Calculated properties

[MN12-SX] MgGeF6 (P-31c): calculated band-gap energy = 8.53 eV
[DFT-PBEsol] Mn₈Co₁₀NiPd (I4/mmm, tetragonal): mean atomic volume = 11.2 Å³ per atom
[PBEsol+DMFT] Ti₂VS₂Se₄ (P3m1, trigonal), with the lattice vectors of Nb₂VS₂Se₄: largest long-lived d-shell local moment in the paramagnetic state = 0.611 Bohr magnetons, largest instantaneous d-electron local moment = 1.851 Bohr magnetons, ratio of the quasiparticle effective mass to the band mass = 1.533
[DFT-r2SCAN] RbLuTe₂ (P6₃/mmc, hexagonal): E_form = -1.58 eV per atom